diamond cubic Si (Fd-3m), Ga on Si's site next to interstitial Mn, charge +1, spin 5/2, about C3v symmetry, nucleus: Si with 4 Si at 2.36 to 2.42 Å and 1 Mn at 2.82 Å, 2.82 Å from the atom with the most spin, mean of 3 alike by HSE06 (remark: the isotropic part lacks core polarization) => smallest-magnitude principal value of the ²⁹Si hyperfine tensor -3.28 MHz, median-magnitude eigenvalue of A(²⁹Si) -4.16 MHz, ²⁹Si A-tensor eigenvalue of greatest magnitude -6.16 MHz
4H-carborundum (P63mc), F–Mg complex (F_C–Mg_Si), 4H polytype, charge 0, spin 1/2, on the hexagonal site of C and the quasi-cubic site of Si, about C1 symmetry, nucleus: Si with 4 C at 1.87 to 1.90 Å, 3.11 Å from the atom with the most spin by HSE06 (remark: this charge is never the stable one; the isotropic part lacks core polarization) => smallest-magnitude principal value of the ²⁹Si hyperfine tensor -17.0 MHz, median-magnitude eigenvalue of A(²⁹Si) -17.6 MHz, ²⁹Si A-tensor eigenvalue of greatest magnitude -20.4 MHz